Calculated properties

| Formula | Space group | Case | Functional | Mean O–Ge distance over 2 neighbors of the defect O atom in a 64-site cell with one k-point [Å] | Mean C–Ge distance over 4 neighbors of the defect C atom in a 64-site cell with one k-point [Å] |
|---|---|---|---|---|---|
| diamond-cubic Ge | Fd-3m | C-O pair (C(Ge)–O(i)), defect charge 0, Cs point symmetry, lattice constants taken from experiment | RPBE | 1.792 | 2.079 |